Simulation summary

formula; symmetry; theory; ΔEf [eV per atom]
intermetallic Fe2MnAl; I4/mmm; r²SCAN; -0.1